First-principles data

Formula & Case & Method & Remark & Result \\
\hline
acid ionization [Hf(HO2)(OH)3(H2O)2](aq) ⇌ H⁺(aq) + [Hf(O2)(OH)3(H2O)2]⁻(aq) & ligand, in any protonation state: peroxide & DLPNO-CCSD(T)/CBS//B3LYP-D4 plus ωB97M-V/SMD solvation with no outer waters and a literature proton hydration energy & the same calculation in ωB97M-V/SMD missed its lab check; the method's mean absolute error on like measurements is 4.4 log units & acid ionization constant (pK_a) at 25 °C 5.8 \\
loss of H⁺ and H2O from [YCl2(H2O)6]⁺ to give [YCl2(OH)(H2O)4] in water & - & DLPNO-CCSD(T)/CBS//B3LYP-D4 plus ωB97M-V/SMD solvation with no outer waters and a literature proton hydration energy & the same calculation in ωB97M-V/SMD missed its lab check; the method's mean absolute error on like measurements is 4.4 log units & acid ionization constant (pK_a) at 25 °C 9.3 \\
[Ni(C2H7NO)(H2O)4]²⁺(aq) ⇌ [Ni(C2H6NO)(H2O)4]⁺(aq) + H⁺(aq) & ligand, in any protonation state: ethanolamine & r2SCAN-D4/SMD//B3LYP-D4 with no outer waters and a literature proton hydration energy & the same calculation in ωB97M-V/SMD missed its lab check; the method's mean absolute error on like measurements is 4.0 log units & acid ionization constant (pK_a) at 25 °C 10.3 \\
aqueous protolysis reaction [In(C2H8N2)(H2O)4]³⁺ ⇄ [In(C2H8N2)(OH)(H2O)3]²⁺ + H⁺ & ligand, in any protonation state: ethylenediamine & PBE0-D3(BJ)/SMD//B3LYP-D4 with 12 explicit outer waters & the same calculation in ωB97M-V/SMD missed its lab check; the method's mean absolute error on like measurements is 2.2 log units & acid ionization constant (pK_a) at 25 °C 2.9 \\
solution-phase equilibrium [MoO2(C3H2O4)(OH)(H2O)]⁻ ⇄ [MoO3(C3H2O4)(H2O)]²⁻ + H⁺ (solvent: water) & ligand, in any protonation state: malonate & ωB97M-V/SMD//B3LYP-D4 with no outer waters and a literature proton hydration energy & this method missed its lab check; the method's mean absolute error on like measurements is 4.1 log units & acid ionization constant (pK_a) at 25 °C 5.3; standard Gibbs energy of reaction (ΔrG°) at 25 °C 30.2 kJ mol⁻¹ \\
aqueous-phase deprotonation reaction C2H8NO⁺ → C2H7NO + H⁺ & ligand, in any protonation state: ethanolamine & PBE0-D3(BJ)/SMD//B3LYP-D4 with 12 explicit outer waters & the method's mean absolute error on like measurements is 1.6 log units & acid ionization constant (pK_a) at 25 °C 8.2 \\
solution-phase equilibrium [Cu(C2O4)(H2O)]⁻ ⇄ [Cu(C2O4)(OH)]²⁻ + H⁺ (solvent: water) & ligand, in any protonation state: oxalate & DLPNO-CCSD(T)/CBS//B3LYP-D4 plus ωB97M-V/SMD solvation with no outer waters and a literature proton hydration energy & the same calculation in ωB97M-V/SMD missed its lab check; the method's mean absolute error on like measurements is 4.4 log units & acid ionization constant (pK_a) at 25 °C 10.4 \\
loss of H⁺ and H2O from [Ru(C4H4O6)(H2O)4]⁺ to give [Ru(C4H3O6)(H2O)3] in water & ligand, in any protonation state: L-tartrate & PBE0-D3(BJ)/SMD//B3LYP-D4 with 12 explicit outer waters & the same calculation in ωB97M-V/SMD missed its lab check; the method's mean absolute error on like measurements is 2.2 log units & acid ionization constant (pK_a) at 25 °C 1.3 \\
acid ionization [AuCl3(H2O)](aq) ⇌ H⁺(aq) + [AuCl3(OH)]⁻(aq) & - & LC-ωPBE-D3(BJ)/SMD//B3LYP-D4 with no outer waters and a literature proton hydration energy & the same calculation in ωB97M-V/SMD missed its lab check; the method's mean absolute error on like measurements is 4.1 log units & acid ionization constant (pK_a) at 25 °C -1.7 \\
reaction [Sb(H2PO4)(OH)2(H2O)2](aq) ⇌ [Sb(HPO4)(OH)2(H2O)]⁻(aq) + H2O + H⁺(aq) & ligand, in any protonation state: phosphate & ωB97M-V/SMD//B3LYP-D4 with 12 explicit outer waters plus a DLPNO-CCSD(T) correction found without them & the same calculation in ωB97M-V/SMD missed its lab check; the method's mean absolute error on like measurements is 1.9 log units & acid ionization constant (pK_a) at 25 °C -0.2 \\
dissociation of C2HO4⁻ into H⁺ and C2O4²⁻ in water & ligand, in any protonation state: oxalate & PBE0-D3(BJ)/SMD//B3LYP-D4 with 12 explicit outer waters & the method's mean absolute error on like measurements is 1.6 log units & acid ionization constant (pK_a) at 25 °C 3.4 \\
aqueous deprotonation reaction [Co(H2PO4)(H2O)5]⁺ → [Co(HPO4)(H2O)5] + H⁺ & ligand, in any protonation state: phosphate & ωB97M-V/SMD//B3LYP-D4 with no outer waters and a literature proton hydration energy & this method missed its lab check; the method's mean absolute error on like measurements is 4.1 log units; a structure keeps a stray imaginary mode & acid ionization constant (pK_a) at 25 °C 3.1; standard Gibbs energy of reaction (ΔrG°) at 25 °C 17.6 kJ mol⁻¹ \\